DFT results

Calculations on the lithium iron aluminum oxide Li$_{2}$FeAlO$_{4}$ (C222$_{1}$) with r2SCANh yield a maximum local magnetic moment of 3.79 μ_B, a J$_{s}$ of 0.00 T and a lowest energy among non-FM spin configurations, referenced to FM of -5 meV per magnetic atom.
With DFT-r2SCAN, we obtain for the ruthenium tantalum oxide Ru$_{2}$TaO$_{6}$ (P4$_{2}$/mnm) a maximum local magnetic moment of 0.85 μ_B, a J$_{s}$ of 0.00 T, a spin polarization ratio at the Fermi energy (absolute value) of 0.00 % and a lowest energy among non-FM spin configurations, referenced to FM of -61 meV per magnetic atom.
Calculations on AgCr2O4 (Fd-3m) with DFT-r2SCAN yield a maximum local magnetic moment of 2.27 μ_B, a J$_{s}$ of 0.74 T, a spin polarization ratio at the Fermi energy (absolute value) of 100 % and a lowest energy among non-FM spin configurations, referenced to FM of 38 meV per magnetic atom.
Calculations on the niobium manganese silicide Nb$_{2}$Mn$_{4}$Si$_{5}$ (Ibam) with SCAN yield a maximum local magnetic moment of 2.58 μ_B, a J$_{s}$ of 0.00 T, a spin polarization ratio at the Fermi energy (absolute value) of 0.00 % and a lowest energy among non-FM spin configurations, referenced to FM of -63 meV per magnetic atom.
With DFT-r2SCAN, we obtain for intermetallic CoZn$_{2}$Ga (Cmmm) a maximum local magnetic moment of 0.71 μ_B, a J$_{s}$ of 0.11 T, a spin polarization ratio at the Fermi energy (absolute value) of 2 % and a lowest energy among non-FM spin configurations, referenced to FM of 10 meV per magnetic atom.
Calculations on the sodium platinum oxide Na$_{3}$PtO$_{4}$ (P2/c) with r2SCANh yield a maximum local magnetic moment of 0.32 μ_B, a J$_{s}$ of 0.00 T and a lowest energy among non-FM spin configurations, referenced to FM of -2 meV per magnetic atom.
With DFT-PBEsol, we obtain for intermetallic Sc$_{2}$Hg$_{4}$Zn (P4/mmm) (remark: the magnetic order is undecided) a maximum local magnetic moment of 0.22 μ_B, a J$_{s}$ of 0.05 T, a spin polarization ratio at the Fermi energy (absolute value) of 23 % and a lowest energy among non-FM spin configurations, referenced to FM of 0.0 meV per magnetic atom.
Calculations on MnCo6Ir2 (P-31m) with DFT-r2SCAN yield a maximum local magnetic moment of 3.29 μ_B, a J$_{s}$ of 1.68 T, a spin polarization ratio at the Fermi energy (absolute value) of 67 % and a lowest energy among non-FM spin configurations, referenced to FM of 46 meV per magnetic atom.